DFT results

Within DFT-HSE06, interstitial O near the interface of SiO2 on the polar faces of 4H-SiC (4.9 Å into the 4H-SiC from interface 2, the C face, (000-1), of 4H-SiC against SiO2, bonded to 1 C + 2 Si at charge +2, bonded to 3 Si at charge -2) (remark: one site in one model; one charge is only metastable; this method missed its lab check) is found to have an optical transition level for charge -1 → 0 above EV of 4H-SiC of 2.98 eV, an E_rel (q: -1 → 0, after the vertical transition) of 0.44 eV and a mass-weighted distortion ΔQ (0/-1) of 1.0 amu^½ Å.